| Formula | Case | Functional | Net spin moment of the cell [μB] | Largest spin moment on one atom [μB] |
|---|---|---|---|---|
| 2H-AlN | neutral V_Al defect, 36-atom cell | DFT (PBEsol) | 3 | 0.434 |